Computed values

At the r²SCAN level, a substitutional Cr atom (Cr_Rh) in face-centered cubic Rh (remark: the same calculation in PBEsol missed its lab check) shows a relaxation volume of -0.7 Å³, a slope of the formation energy with tensile biaxial strain in the (111) plane of 18 meV/% and a slope of the formation energy with tensile strain under uniaxial stress along [100] of 5 meV/%.

At the HSE level, a vanadium dopant on a Si site in low quartz (SiO₂) (lowest-energy structure taken separately for each charge) (remark: not checked against measurements) shows a relaxation volume (charge 0) of 11.4 Å³.